First-principles data

crystal; symmetry; theory; result
tetragonal Sc2CoCu2; I4/mmm; r2SCAN meta-GGA; "plasma frequency 3.91 eV; Fermi-surface rms average of vF 4.87 ×10⁵ m/s; ρ0λ product 16.4 ×10⁻¹⁶ Ω m²; lowest Drude plasma frequency 3.01 eV; maximum plasma energy ħω_p 4.29 eV; ρλ along the most favorable axis 14.0 ×10⁻¹⁶ Ω m²"
Ce2Te7O17Cl2; P2/c; r2SCAN meta-GGA; "zz component of the Ce electric-field-gradient tensor in its principal axis system 14.4 ×10²¹ V/m²; EFG asymmetry parameter η at the Ce site 0.62; zz component of the Cl electric-field-gradient tensor in its principal axis system 3.20 ×10²¹ V/m²; EFG asymmetry parameter η at the Cl site 0.78; abs(CQ) for Cl 6.32 MHz; highest zero-field quadrupole resonance frequency of the Cl nuclei 3.47 MHz"
trigonal Ba3InTe2O9; P-3m1; r2SCAN meta-GGA; "plasma frequency 2.60 eV; Fermi-surface rms average of vF 4.59 ×10⁵ m/s; ρ0λ product 36.9 ×10⁻¹⁶ Ω m²; lowest Drude plasma frequency 2.51 eV; maximum plasma energy ħω_p 2.64 eV; ρλ along the most favorable axis 34.8 ×10⁻¹⁶ Ω m²"
rhombohedral Rb3Tl3GeI8; R-3m; r2SCAN+rVV10; "zz component of the Ge electric-field-gradient tensor in its principal axis system -0.198 ×10²¹ V/m²; EFG asymmetry parameter η at the Ge site 0.00; abs(CQ) for Ge 0.939 MHz; highest zero-field quadrupole resonance frequency of the Ge nuclei 0.156 MHz"